DFT results

CrFe2Pt [I-4m2] | r2SCAN | formation enthalpy -0.2 eV per atom
orthorhombic Sr5Ga6 [Cmmm, #65] | r2SCAN | formation enthalpy -0.5 eV per atom
orthorhombic Ni5Pt6Ge [Immm, #71] | r2SCAN | formation enthalpy -0.2 eV per atom
tetragonal LaPdAgAl2 [P4/nmm, #129] | r2SCAN | formation enthalpy -0.6 eV per atom
monoclinic Ca3Al2Ge4 [C2/m, #12] | r2SCAN | formation enthalpy -0.5 eV per atom
rhombohedral K3PbPu3S8 [R-3m, #166] | r2SCAN+rVV10 | formation enthalpy -1.7 eV per atom
KCeCr2O8 [P-3m1] | r2SCAN+U | formation enthalpy -2.3 eV per atom
LiTlAgCl5 [C2/c] | r2SCAN+rVV10 | formation enthalpy -1.1 eV per atom
orthorhombic Ba3Zn3Ga2 [Cmcm, #63] | r2SCAN | formation enthalpy -0.3 eV per atom
Cu2Al2Te3Se [C2] | r2SCAN+rVV10 | formation enthalpy -0.5 eV per atom
monoclinic Mg2Pd3As2 [C2/m, #12] | r2SCAN | formation enthalpy -0.6 eV per atom
tetragonal Sr2Ga7Si [P-4m2, #115] | r2SCAN | formation enthalpy -0.4 eV per atom